Simulation summary

With r2SCAN+rVV10, we obtain for a regular Si-O bond near the interface of amorphous HfO2 on amorphous SiO2 (1.3 Å into the amorphous SiO2 from interface 1, total charge 0, reaction: among the atoms of Si-O + NH3, a step that breaks Hf-O, Hf-O, Si-O, Si-N and N-H and forms Si-N and O-H) (remark: one path at one site in one model; may include a change elsewhere in the stack; not checked against measurements) an EIS − E(site⁰) − E(NH3, gas) of -0.12 eV and a ΔEFS vs. neutral site + NH3(g) of 0.38 eV.